Computed values

## gas-phase dissociation SiH2(OMe)⁺ → SiH2⁺ + OCH3
ωB97M-V//ωB97X-D3(BJ) results
remark: not checked against measurements
dissociation energy D_0: 5.71 eV

## β-Ga2O3 in C2/m, interstitial O, in its lowest form at each charge
DD-r2SCAN results
remark: the supercell may bias an open shell's anisotropy; not checked against measurements
linear strain dependence of the formation energy under in-plane biaxial tension on (001), defect charge +1, Fermi level pinned at the valence band edge: -144 meV/%
slope of defect formation energy vs. tensile strain, uniaxial stress along [100], charge +1, Fermi level at the valence band edge: -22 meV/%